Formula & Space group & Theory & Remark & Enthalpy of formation [eV per atom] \\
\hline
TeSe3 & P3_121, no. 152 & r²SCAN+D3(BJ)-ATM & doubtful: it relaxed to a cell whose proportions differ from the given one's by over 8% & 0.01 \\
CaAgAs & P-62m, no. 189 & PET-MAD-S 1.6 (machine-learned potential) & - & -0.90 \\